Calculated properties

CuPdLaAs₂ (I4̄m2); DFT-r2SCAN; product of resistivity and electron mean free path along the least favourable axis 18.6 ×10⁻¹⁶ Ω m²
In₂CuPd₄Y (R3̄m); DFT-r2SCAN; real dielectric function ε_1(633 nm) -6.7; ε″(633 nm) 12
AuPd₂Ba (R3̄m); DFT-r2SCAN; shear modulus G 32.1 GPa; elastic modulus 86.1 GPa; lateral contraction ratio ν 0.34; density 10.7 g/cc; hydrostatic bulk modulus 90.7 GPa; universal elastic anisotropy (A_U) 0.37
Sn₂PtSrSi (I4mm); DFT-r2SCAN (remark: metallic, and in good metals electrons carry most of the heat); bulk-to-shear modulus ratio 2.16; longitudinal wave speed c_L 4.04 km/s; S-wave velocity V_S 2.16 km/s; average sound velocity 2.42 km/s; characteristic Debye temperature Θ 251 K; minimum lattice thermal conductivity κ_min 0.57 W/m·K
BiCuHf (Pmma); r2SCAN+rVV10 (remark: elastically unstable); elastic modulus c44 -7.1 GPa; elastic modulus c55 14.4 GPa; elastic modulus c66 34.4 GPa
Ga₂Ag₃Mg₃ (P6̄2m); DFT-r2SCAN; reflectance at 450 nm 74 %; reflectance at 550 nm 74 %; reflectance at 633 nm 68 %; reflectance at 650 nm 71 %
InZn₂Hf₂ (P4/mbm); DFT-r2SCAN; per-atom electron population of the occupied Hf(5d) states 3.5; E_F-referenced center of mass of the occupied Hf 5d partial DOS -2.14 eV; per-atom electron population of the occupied Zn(3d) states 9.9; E_F-referenced center of mass of the occupied Zn 3d partial DOS -7.65 eV; per-atom electron population of the occupied In(5s) states 1.1; E_F-referenced center of mass of the occupied In 5s partial DOS -6.58 eV
Ag2SnSiS4 (Pmn21); DFT-r2SCAN; per-atom electron population of the occupied S(3p) states 4.7; sulfur 3p band centre (filled states only, valence band top at zero) -3.15 eV
Y4CuAg (P4/mmm); DFT-r2SCAN; reflectance at 450 nm 46 %; reflectance at 550 nm 50 %; reflectance at 633 nm 52 %; reflectance at 650 nm 55 %
Al₃Ga₄MgCa₂ (P4̄m2); DFT-r2SCAN; perceptual lightness L* 82; CIELAB red-green coordinate a* -3; CIELAB yellow-blue coordinate b* 0.00; CIE 1976 a,b chroma 3
La7SiBi2N2 (I4/mmm); r2SCAN+rVV10; volume per atom 27.7 Å³ per atom
Pr3Tl (Pm-3m); DFT-r2SCAN; real dielectric function ε_1(633 nm) -10; ε″(633 nm) 25